Simulation summary

compound; space group; system; theory; valence band maximum below the vacuum level [eV]
KCa(NH2)3; P21/c; (100) surface, ending in half a plane of H over half a plane of H and N, from the bulk band edges; HSE06; 4.46
Ba3MnSn2O9; P-3m1, No. 164; (0001) surface, terminated by BaO3 over Mn, from the bulk band edges; r2SCAN+U; 5.09
δ-SrSiO3; -; (100) surface, terminated by O over O and Sr, from the bulk band edges; r²SCAN; 7.12
Cs2NaC6N9; P63/m, No. 176; (11-20) surface, terminated by N over N, 4 C (out of C4N4), 4 N (out of C4N4) and N, from the bulk band edges; r²SCAN; 6.74
CuNiF4; P21/c, No. 14; (010) surface, terminated by 2 F over CuNi, from the bulk band edges; r2SCAN+U; 7.50
Sr2NiWO6; I4/m, No. 87; (001) surface, terminated by half a layer of Sr2O2 over NiWO4, from the bulk band edges; r2SCAN+U; 3.98
Sr2Ga2S5; Pbca, No. 61; (001) surface, terminated by half a layer of Sr over half a layer of Sr and S, from the bulk band edges; HSE06; 5.39
K2Ni(H2P2O7)2·2H2O; P-1, No. 2; (100) surface, terminated by H (out of HO) over O (out of HO) and K, from the bulk band edges; HSE06; 7.34
CdZn3O4; Pmn21, No. 31; (110) surface, terminated by CdO over ZnO, from the bulk band edges; r²SCAN; 5.77
Y3VO7; C2221, No. 20; (001) surface, terminated by O over O and YV, from the bulk band edges; HSE06; 7.16
BaFe2(P2O7)2; P-1, No. 2; (100) surface, terminated by O over half a layer of Ba and P, from the bulk band edges; HSE06; 8.87
rhombohedral B4C; -; (10-11) surface, terminated by half a layer of B over C, from the bulk band edges; HSE06; 7.18
TlSnPS4; Pna21; (100) surface, ending in S over S and Tl, from the bulk band edges; r2SCAN+rVV10; 5.40
GaRuF6; R-3, No. 148; (11-20) surface, terminated by 2 F over F, from the bulk band edges; r²SCAN; 7.33
Cu2In2Te3S; C2, No. 5; (110) surface, terminated by Te over In, from the bulk band edges; r2SCAN+rVV10; 4.90
rock-salt CaTe; Fm-3m; (110) surface, ending in half a plane of CaTe over CaTe, from the bulk band edges; r2SCAN+rVV10; 4.81